Simulation summary

O vacancy–N complex near the amorphous Al2O3/bixbyite In2O3(001) interface, d_int = 1.2 Å (in a-Al2O3, from interface #1) / HISS (remark: one site in one model; shallow levels aren't counted; the passivant doesn't stay bonded at the defect; includes a wider rearrangement of the stack; a more oxidized form may be more stable) / thermodynamically stable charge state q at EF = Ev of bixbyite In2O3 5 e